HSE06 predicts that V_N + H near the Al2SiO5/GaN(0001) interface (interface 2 (Al2SiO5 on N-polar GaN(000-1)), 0.8 Å into the GaN) (remark: one site in one model; a metastable level; includes a wider rearrangement of the stack; its depth differs with its charge; this method missed its lab check) has a transition level above valence band of GaN (+1/0) of 1.66 eV.